- a-HfO2 substrate with 6.7 OH per nm² after the Ru(PhEt)(Et-chd) precursor has reacted with a surface O-H group to give bound O-Ru(PhEt)(Et-chd·H), reaction Ru(PhEt)(Et-chd·H)* + H2 → RuH(PhEt)* + Et-chd·H2, simulation cell cross-section 1.19 nm²: rev-vdW-DF2//r2SCAN+rVV10 (remark: not checked against measurements; one patch of a glass that a learned potential made; the precursor's own reaction is doubtful) reaction energy (from the separated reactants to the adsorbed products) 0.86 eV, reaction energy (from the separated reactants to the separated products) 0.99 eV, desorption energy of the gaseous product 0.12 eV